First-principles data

| Crystal | Case | Theory | Remark | Result |
|---|---|---|---|---|
| NH2NH(ads) → NH2N(ads) + H(ads) on the Cu(111) surface | - | optB88-vdW//rev-vdW-DF2 | not checked against measurements | reaction energy for separately adsorbed reactants and products 0.64 eV |
| MoCl* dissociation to Mo* and Cl* on the Mo(321) surface | - | optB88-vdW//rev-vdW-DF2 | this method puts whole depositions too far uphill | reaction energy for separately adsorbed reactants and products -0.10 eV |
| MoCl5* decomposition to MoCl4* + Cl* over Mo/N-terminated β-Mo2N(001) | - | optB88-vdW//rev-vdW-DF2 | this method puts whole depositions too far uphill | reaction energy for separately adsorbed reactants and products -1.06 eV |
| loss of one F atom from adsorbed SiH2F2 to the surface, forming SiH2F* and F*, on Si-terminated NiSi2(111) | - | rev-vdW-DF2 | not checked against measurements | reaction energy for separately adsorbed reactants and products -0.57 eV |
| reaction CH* → C* + H* on Ni-terminated δ-Ni2Si(100) (axes b < a < c) | - | optB88-vdW//rev-vdW-DF2 | not checked against measurements | reaction energy for separately adsorbed reactants and products 0.80 eV |
| amorphous MoO3 with 4.1 OH per nm² (a model of molybdenum's native oxide) | reaction HfCl4 → HfCl3* + Cl*, 1.46 nm² cell | HSE06-D3(BJ)//r²SCAN+rVV10 | not checked against measurements; one patch of a glass that a learned potential made | ΔE, separated reactants → adsorbed products -1.01 eV |
| dissociation of adsorbed SiCl into adsorbed Cl and Si on Ru(0001) | - | RPBE//rev-vdW-DF2 | not checked against measurements | reaction energy for separately adsorbed reactants and products 0.06 eV |
| HCOOH(ads) → COOH(ads) + H(ads) on the Rh(111) surface | - | rev-vdW-DF2 | not checked against measurements | reaction energy for separately adsorbed reactants and products -0.59 eV |
| decomposition of adsorbed CHCHCH to adsorbed C2H2 and adsorbed CH on Ni/Si-terminated NiSi(111) | - | r²SCAN+rVV10//rev-vdW-DF2 | not checked against measurements | reaction energy for separately adsorbed reactants and products 0.06 eV |
| reaction H2* + F* → HF* + H* on Mo/Si-terminated tetragonal MoSi2(110) | - | RPBE//rev-vdW-DF2 | not checked against measurements | reaction energy for separately adsorbed reactants and products 1.01 eV |
| amorphous Al2O3 with 7.2 OH per nm² | reaction OH* + MeSO3H → O3SMe* + H2O (MeSO3H = methanesulfonic acid), 1.11 nm² cell | r²SCAN+rVV10 | not checked against measurements; one patch of a glass that a learned potential made; the slab has a lower form | ΔE, separated reactants → adsorbed products -1.77 eV; reaction energy from the separated reactants to the separated products -0.35 eV; product desorption energy 1.42 eV |
| amorphous SiO2 with a methylated surface, used as a model of SiOCH, having 2.8 Si-CH3 and 1.4 OH per square nanometer | reaction O-H* + Ru(EtCp)(dmpd) → O-Ru(EtCp)* + Hdmpd (Ru(EtCp)(dmpd) = (2,4-dimethylpentadienyl)(ethylcyclopentadienyl)ruthenium), 1.45 nm² surface unit cell | HSE06-D3(BJ)//r²SCAN+rVV10 | not checked against measurements; one patch of a glass that a learned potential made; the slab may have a lower form | ΔE, separated reactants → adsorbed products -0.56 eV; reaction energy from the separated reactants to the separated products 1.10 eV; product desorption energy 1.66 eV |
| silicon-rich a-SiN:H ([H] = 13 at.%, cell composition Si52N56H16) | reaction Si-N + HF → Si-F + H-N of one molecule with one Si-N bond, scission of a representative 1.75 Å bond, with 4 N around the attacked silicon and 3 Si around the leaving nitrogen, whose other bonds lie 118° and 127° from it | r²SCAN+rVV10 | this method missed its lab check on reaction energies; the glass is a bond-switching model; the attacked bond doesn't fully break | reaction energy ΔE referenced to the isolated molecule and the bare glass, negative if favorable 0.63 eV |
| a-HfO2 with a surface OH coverage of 6.7 per nm² | reaction O-H* + MoO2Cl2 → O-MoO2Cl* + HCl at a full inhibitor layer of acetylacetone (enol) (bound by Hacac + OH* → C5H7O2* + H2O; 3.3 per nm²), less one molecule per cell,, 1.19 nm² surface unit cell | r²SCAN+rVV10 | not checked against measurements; one patch of a glass that a learned potential made | reaction energy from the separated reactants to the separated products -0.34 eV |
| amorphous Si3N4 network | reaction Si-N + NH3 → Si-NH2 + H-N of one molecule with one Si-N bond, one 1.65 Å bond screened for low saddle-point and product energies, nearest neighbours 4 N for the attacked Si and 3 Si for the leaving N, whose remaining bonds lie 118° and 132° from this one | rev-vdW-DF2 on r²SCAN+rVV10 geometries | the same calculation in r2SCAN+rVV10 missed its lab check on reaction energies; a learned potential made the glass; the attacked bond doesn't fully break | reaction energy ΔE referenced to the isolated molecule and the bare glass, negative if favorable -0.18 eV |
| clean TiN(100) surface | reaction [C5H7O2]* + Ru(C6H6)(chd) → [C5H7O2]Ru(C6H6)* + chd (Ru(C6H6)(chd) = (benzene)(1,3-cyclohexadiene)ruthenium) at a full inhibitor layer of acetylacetone (enol) (bound by Hacac → C5H7O2* + ½ H2; 3.4 per nm²), less one molecule per cell,, 1.78 nm² surface unit cell | rev-vdW-DF2//r²SCAN+rVV10 | not checked against measurements; a spectator ligand has slipped on or left its metal; the separated products may be too high | reaction energy from the separated reactants to the separated products 2.20 eV |
| Ge(110) surface with all other surface sites capped by H | reaction Br* + H* → HBr(g) (recombinative desorption) at two bonded surface atoms (Ge-Br and Ge-H), surface cell area 1.36 nm² | r²SCAN+rVV10 | not checked against measurements | reaction energy with products at infinite separation 2.30 eV; ΔEr to the adsorbed product state, prior to desorption 1.98 eV; E_des of the gaseous product 0.33 eV |
| Si3H8(a) + Cl(a) → SiH3SiH2SiH2(a) + HCl(a) step at the silicon-terminated (011) plane of the MnP-type phase of RhSi (indexed with b < a < c) | - | r²SCAN+rVV10//rev-vdW-DF2 | not checked against measurements | reaction energy for separately adsorbed reactants and products 0.22 eV |
| reaction Al(C2H5)2(acac)* → Al(C2H5)(acac)* + C2H5* on Al-terminated RuAl(100) | acac: acetylacetonate | r²SCAN+rVV10//rev-vdW-DF2 | this method puts whole depositions too far uphill | reaction energy for separately adsorbed reactants and products -0.06 eV |
| CH3CH2CH2CH2(ads) → CH3CH2CH2CH(ads) + H(ads) on the Ni(111) surface | - | r²SCAN+rVV10//rev-vdW-DF2 | not checked against measurements | reaction energy for separately adsorbed reactants and products -0.14 eV |
| the reaction SiH2F* → SiH2* + F* on Ir(111) | - | rev-vdW-DF2 | not checked against measurements | reaction energy for separately adsorbed reactants and products 0.89 eV |
| AlN(0001) with 3/4 ML NH2 and 1/4 ML NH3 on the top-layer Al atoms | reaction NH2* + BuSH → SBu* + NH3 (BuSH = butanethiol), 1.00 nm² surface unit cell | rev-vdW-DF2//r²SCAN+rVV10 | not checked against measurements; the polar slab has an unscreened field | ΔE, separated reactants → adsorbed products -0.04 eV; reaction energy from the separated reactants to the separated products 0.22 eV; product desorption energy 0.26 eV |
| elementary step CH3F* → CH3* + F* at the Al/Ir-terminated (110) surface of IrAl | - | r²SCAN+rVV10//rev-vdW-DF2 | not checked against measurements | reaction energy for separately adsorbed reactants and products -1.02 eV |
| F-covered Ti(0001) (0.8 F atoms per nm² on the terrace) | etch step *Ti + *F → TiF(g) (the Ti is an adatom, and takes F from the terrace), surface unit cell of 1.19 nm² | r²SCAN+rVV10 | not checked against measurements; r2SCAN+rVV10's magnetism here may be an artefact | reaction energy with the products still adsorbed 0.32 eV |